* Sn2MoNbS8 (space group Pmm2): LDA DOS within ~0.4 eV of EF 0.446 states/eV per atom